Crystal	System	Functional	Remark	Result
O dangling bond (backed by three Hf) with Cl in place of the O near the interface of amorphous HfO2 on monolayer WS2	d_int = 1.5 Å (in a-HfO2, from interface #2)	r2SCAN+rVV10	one site in one model; not checked against measurements	passivation reaction energy (negative if exothermic) exchanging atoms with Cl2 molecules and O2 molecules (Fermi level at mid-gap of monolayer WS2) 0.29 eV
non-bridging O bonded to one Al, replaced by Cl, near the interface of a-Al2O3 on single-layer MoS2	d_int = 0.3 Å (in a-Al2O3, from interface #2)	HISS	one site in one model; includes a wider rearrangement of the stack; not checked against measurements	passivation reaction energy (negative if exothermic) exchanging atoms with Cl2 molecules and O2 molecules (Fermi level at mid-gap of monolayer MoS2) -0.03 eV